Computed values

optB88-vdW//rev-vdW-DF2 predicts that CHC adsorbed on Ru(10-15) (1.35 nm² surface supercell) (remark: the surface itself rearranges) has a mean formation energy per adsorbate (11.1 per nm², against CH4(g) and H2(g)) of 2.57 eV. RPBE//rev-vdW-DF2 gives Si-terminated C49-TiSi2(021) (lattice parameters a < c < b) covered with atomic fluorine (1.36 nm² surface supercell) (remark: not checked against measurements; the surface itself rearranges; lies above a mixture of thinner and denser layers in rev-vdW-DF2; may be far too high, as forms that rebuild the surface were set aside) a mean formation energy per adsorbate (14.7 per nm², against F2(g)) of -3.60 eV. RPBE//rev-vdW-DF2 gives an adlayer of atomic C on Mo/Si-terminated tetragonal MoSi2(110) (1.25 nm² cell) (remark: not checked against measurements; the surface itself rearranges; may be far too high, as forms that rebuild the surface were set aside) a mean formation energy per adsorbate (8.8 per nm², against CH4(g) and H2(g)) of 2.66 eV. RPBE//rev-vdW-DF2 gives acac/Mo(110) (1.12 nm² cell, acac: acetylacetonate) (remark: not checked against measurements; a forced packing, past saturation) a mean formation energy per adsorbate (4.5 per nm², against CH4(g), H2O(g) and H2(g)) of 6.76 eV. optB88-vdW//rev-vdW-DF2 gives Cl/δ-Ni2Si(100), Ni-terminated, axes b < a < c (1.05 nm² surface supercell) (remark: not checked against measurements) a mean formation energy per adsorbate (1.0 per nm², against Cl2(g)) of -2.14 eV, a mean formation energy per adsorbate (1.9 per nm², against Cl2(g)) of -2.10 eV, a mean formation energy per adsorbate (3.8 per nm², against Cl2(g)) of -2.00 eV, a mean formation energy per adsorbate (5.7 per nm², against Cl2(g)) of -1.94 eV, a mean formation energy per adsorbate (7.6 per nm², against Cl2(g)) of -1.91 eV and a mean formation energy per adsorbate (8.6 per nm², against Cl2(g)) of -1.77 eV. optB88-vdW//rev-vdW-DF2 predicts that a C5H4C2H5 adsorbate layer on the rhodium (111) surface (1.01 nm² surface supercell) (remark: not checked against measurements) has a mean formation energy per adsorbate (1.0 per nm², against CH4(g) and H2(g)) of 4.65 eV, a mean formation energy per adsorbate (2.0 per nm², against CH4(g) and H2(g)) of 4.77 eV and a mean formation energy per adsorbate (3.0 per nm², against CH4(g) and H2(g)) of 5.06 eV. rev-vdW-DF2 gives an adlayer of atomic Si on Si-terminated CoSi2(111) (1.12 nm² cell) (remark: not checked against measurements; at best metastable in rev-vdW-DF2; lies above a mixture of thinner and denser layers in rev-vdW-DF2) a mean formation energy per adsorbate (17.0 per nm², against SiH4(g) and H2(g)) of -0.19 eV and a mean formation energy per adsorbate (18.8 per nm², against SiH4(g) and H2(g)) of 0.04 eV. RPBE//rev-vdW-DF2 predicts that NH2 adsorbed on Ir(111) (1.03 nm² surface supercell) has a mean formation energy per adsorbate (1.0 per nm², against NH3(g) and H2(g)) of 0.08 eV, a mean formation energy per adsorbate (3.9 per nm², against NH3(g) and H2(g)) of 0.21 eV, a mean formation energy per adsorbate (5.8 per nm², against NH3(g) and H2(g)) of 0.32 eV, a mean formation energy per adsorbate (7.8 per nm², against NH3(g) and H2(g)) of 0.41 eV, a mean formation energy per adsorbate (9.7 per nm², against NH3(g) and H2(g)) of 0.50 eV and a mean formation energy per adsorbate (11.6 per nm², against NH3(g) and H2(g)) of 0.57 eV. RPBE//rev-vdW-DF2 predicts that an atomic H adlayer on the Ni/Si-terminated NiSi(010) surface (b < a < c) (1.16 nm² surface supercell) (remark: not checked against measurements) has a mean formation energy per adsorbate (0.9 per nm², against H2(g)) of -0.33 eV, a mean formation energy per adsorbate (3.5 per nm², against H2(g)) of -0.35 eV, a mean formation energy per adsorbate (6.9 per nm², against H2(g)) of -0.36 eV, a mean formation energy per adsorbate (10.4 per nm², against H2(g)) of -0.24 eV, a mean formation energy per adsorbate (13.9 per nm², against H2(g)) of -0.16 eV and a mean formation energy per adsorbate (17.3 per nm², against H2(g)) of -0.04 eV.